Calculated properties

* Hg<sub>3</sub>CdSe<sub>2</sub>S<sub>2</sub> [Cmm2]: r2SCAN meta-GGA mixing enthalpy with respect to P-43m CdHg<sub>3</sub>Se<sub>4</sub> and P-43m CdHg<sub>3</sub>S<sub>4</sub> 5.327 meV per atom
* Hg<sub>3</sub>CdSe<sub>3</sub>S [R3m]: r2SCAN+D4 (remark: doubtful: it includes the strain energy of another functional's geometry) mixing enthalpy with respect to P-43m CdHg<sub>3</sub>Se<sub>4</sub> and P-43m CdHg<sub>3</sub>S<sub>4</sub> 3.692 meV per atom